First-principles data

With r²SCAN, we obtain for Pt2SeS (P-4m2) (calculated at 300 K) a lattice contribution to the thermal conductivity parallel to a of 51 W/m-K, a lattice thermal conductivity κl in the b direction of 51 W/m-K and a κL,c of 43 W/m-K.